Computed values

Task: estimate the r2SCAN result for NbAuIn [P6_3/mmc, hexagonal] (on the lattice of NbAuAl).
Answer: compression modulus 257 GPa